{"formula": "NbCu₂ (101̄0)", "sg": "P6₃/mmc", "case": "8.4 Å film", "xc": "HSE06", "remark": "doubtful: it includes the strain energy of another functional's geometry", "surface energy [J/m2]": 1.8}
{"formula": "Mg₅La₄Y (110)", "sg": "P4/mmm", "case": "11.0 Å film", "xc": "HSE06", "remark": "doubtful: it includes the strain energy of another functional's geometry", "surface energy [J/m2]": 0.9}
{"formula": "RbNiBr3", "sg": "P63/mmc", "case": "(10-10) surface, 18.8 Å film", "xc": "HSE06", "remark": "not the ground state", "surface energy [J/m2]": 0.1}
{"formula": "ScZnSn (010)", "sg": "Pnma", "case": "8.6 Å film", "xc": "r²SCAN+SOC", "remark": "doubtful: it includes the strain energy of another functional's geometry", "surface energy [J/m2]": 1.1}